DFT results

Q: What does transition-state theory on HSE06-D3(BJ)//r2SCAN+rVV10 give for the reaction Si-O-H* + SiCl4 → Si-O-SiCl3* + HCl (next cycle's ligand exchange; following O-H* + SiCl4 → O-SiCl3* + HCl and then O-SiCl3* + H2O → O-SiCl2(OH)* + HCl and then O-SiCl2(OH)* + H2O → O-SiCl(OH)2* + HCl and then O-SiCl(OH)2* + H2O → O-Si(OH)3* + HCl; the grafted Si is bonded to one O of the surface) on α-cristobalite SiO₂(101) surface with 4.9 single silanol groups/nm² (slab area 1.63 nm² per cell) (remark: r2SCAN+rVV10 missed its lab check on barriers; a higher saddle may lie on the way)?
A: The log10 of the first-order rate constant in s⁻¹ for barrier crossing from the adsorbed state at 300 °C is 4.6 and the log10 of the first-order rate constant in s⁻¹ for barrier crossing from the adsorbed state at 400 °C is 5.6.